With hybrid DFT (HSE06), we obtain for tetragonal Ca$_{2}$InLaO in P4/mmm, #123 a calculated band gap of 0.00 eV. With hybrid DFT (HSE06), we obtain for trigonal Ag$_{2}$Rh$_{3}$Sb in P-3m1, #164 (ε$_{biax}$ = -2.4% in the (0001) plane) a calculated band gap of 0.00 eV. Calculations on tetragonal AuBi$_{4}$In$_{3}$ in I-42m, #121 with hybrid DFT (HSE06) yield a calculated band gap of 0.00 eV. With GLLB-SC, we obtain for monoclinic Br$_{2}$I$_{2}$Sn in C2/c, #15 a calculated band gap of 3.61 eV. Calculations on rhombohedral S$_{2}$V in R-3m, #166 with optB86b-vdW yield a calculated band gap of 0.00 eV. With BLYP, we obtain for trigonal AuNiPdSn$_{2}$ in P3m1, #156 (+1% biaxial strain in (10-10), no Poisson relaxation) a calculated band gap of 0.00 eV. With vdW-DF3-opt1, we obtain for cubic AuBa$_{2}$O$_{6}$Sc in Fm-3m, #225 a calculated band gap of 1.35 eV. With hybrid DFT (HSE06), we obtain for orthorhombic In$_{2}$STe$_{2}$ in Imm2, #44 a calculated band gap of 1.91 eV. With DD-RSH-CAM, we obtain for orthorhombic S in C222$_{1}$, #20 (+1.5% biaxial strain in (001), no Poisson relaxation) (remark: doubtful: the k-points may have missed a band edge, or a crossing of bands) a calculated band gap of 3.69 eV. As measured, unstrained S (native sulfur, Fddd) has a band gap of 2.6 eV (approximate). With WC, we obtain for rhombohedral NaSeTeY in R3m, #160 a calculated band gap of 1.13 eV. With HSE06+D3(BJ), we obtain for orthorhombic GaLuTe$_{3}$ in Cmc2$_{1}$, #36 a calculated band gap of 0.94 eV. Calculations on monoclinic SeSr$_{6}$Te$_{5}$ in C2/m, #12 with hybrid DFT (HSE06) yield a calculated band gap of 2.53 eV.